Calculated properties

When a (100)-oriented Pt2Bi5 surface (C2/c, monoclinic) is calculated with RPBE, the *OH adsorption energy ΔE from RPBE is 0.57 eV, the *OOH adsorption energy ΔE from RPBE is 3.75 eV and the E_ads(OH) − E_ads(OOH) (RPBE) is -3.178 eV.
We ran learned potential, on a structure that it relaxed and DFT didn't on a (001)-oriented HoIrCu surface (Imma, orthorhombic) and found that its MLIP adsorption energy of H (MLIP-relaxed structure, no DFT relaxation) is -0.86 eV, its OH adsorption energy from a machine learning potential (structure relaxed with that potential, not DFT) is -1.33 eV and its adsorption energy difference (H minus OH) from a machine-learning interatomic potential at its own optimized geometry without DFT reoptimization is 0.47 eV.
We ran r²SCAN on ordered GaAs0.25P0.75 (P-43m, cubic) and found that its total magnetic moment per atom is 0.00 μ_B/atom.
We ran r²SCAN on KMg2Cd2As3 (R-3m, rhombohedral) and found that its V/N is 25.7 A^3/atom.
When a (201)-oriented aeschynite-type calcium metaniobate surface is calculated with r²SCAN, the VBM depth below vacuum is 6.42 eV.
When U2Ru2Sn (P4/mbm, tetragonal) is calculated with r²SCAN, the shear modulus G is 32 GPa and the Young's modulus of elasticity is 89 GPa.
We ran r²SCAN on ZrAsTe (Immm) and found that its total magnetic moment per atom is 0.00 μ_B/atom.
We ran r²SCAN on Ba24Sn7RuO40 (C2, monoclinic) and found that its bulk modulus B_0 is 45 GPa.